formula	space group	theory	remark	result	lab value
monoclinic Ba3Pd4Sb4	No. 12	r2SCAN+rVV10	-	density 7.38 g/cm³	-
rhombohedral Ir4MgYZr2	No. 166	r2SCAN meta-GGA	-	density 12.5 g/cm³	-
orthorhombic CuS2SeSrY	No. 63	r2SCAN meta-GGA	elastically unstable	density 4.58 g/cm³	-
hexagonal Ag4ScSn	No. 191	r2SCAN meta-GGA	-	density 8.50 g/cm³	-
monoclinic AuZn13	No. 12	r2SCAN meta-GGA	-	density 8.42 g/cm³	-
rhombohedral Co2NbNi	No. 166	r2SCAN meta-GGA	-	density 9.41 g/cm³	-
FeNbMoO6	P42nm	r2SCAN+U	-	density 5.51 g/cm³	-
trigonal CrLaO6Ti	No. 163	r2SCAN+U	-	density 4.89 g/cm³	-
tetragonal In5Mg8Ni	No. 82	r2SCAN meta-GGA	-	density 4.36 g/cm³	-
hexagonal PPt2Te2	No. 194	r2SCAN+rVV10	-	density 10.5 g/cm³	-
RaLaCo2O5	C2/m	r2SCAN+U	-	density 7.39 g/cm³; formation energy with spin-orbit coupling -2.322 eV/atom	-
PdScTeO6	P42nm	r2SCAN meta-GGA	-	density 5.92 g/cm³	-
In12Ga3Sn	Pmmm	r2SCAN meta-GGA	-	density 7.11 g/cm³	-
tetragonal Ag2CdGeO4	No. 82	r2SCAN meta-GGA	-	density 6.93 g/cm³	-
Ag3AsSe4	I-42m	r2SCAN+rVV10	-	density 5.78 g/cm³	-
trigonal Nb3Se4Te2	No. 156	r2SCAN+rVV10	-	density 6.30 g/cm³	-
tetragonal AlCoGaS4	No. 91	r2SCAN meta-GGA	-	density 3.77 g/cm³	-
rhombohedral AuBiSSe	No. 160	r2SCAN+rVV10	-	density 7.21 g/cm³	-
orthorhombic Ag2BaSe2SiTe2	No. 42	r2SCAN+rVV10	-	density 5.78 g/cm³	-
rhombohedral B2Ba2MnO6	No. 166	r2SCAN+U	-	density 5.22 g/cm³	-
AgRuTaO6	P312	r2SCAN meta-GGA	elastically unstable	density 7.33 g/cm³	-
monoclinic cesium hexachlorobismuthate(III)	No. 15	r2SCAN+rVV10	-	density 3.88 g/cm³	density = 3.64 g/cm³ (298 K)
monoclinic MgO6Si2Sr	No. 15	r2SCAN meta-GGA	-	density 3.25 g/cm³	-
orthorhombic Ba6NSb2	No. 64	r2SCAN+rVV10	-	density 4.91 g/cm³	-
Mg2Co3Ge	P63/mmc	r2SCAN meta-GGA	-	density 5.99 g/cm³	-
SrZnO2	I-42d	r2SCAN meta-GGA	elastically unstable	density 5.40 g/cm³	-
orthorhombic C3H7CdCl2NO2	No. 33	r2SCAN+rVV10	-	density 2.67 g/cm³	-
LaOS	I4/mmm	r2SCAN meta-GGA	-	density 5.02 g/cm³	-
cubic LuNi2O4	No. 227	r2SCAN+U	elastically unstable	density 7.45 g/cm³	-
SrGeIrO5	C2/c	r2SCAN meta-GGA	-	density 7.01 g/cm³	-
tetragonal ordered Sn0.8Ge0.2Se	No. 79	r2SCAN+rVV10	-	density 5.97 g/cm³	-
tetragonal Au5Bi4	No. 139	r2SCAN meta-GGA	-	density 14.2 g/cm³	-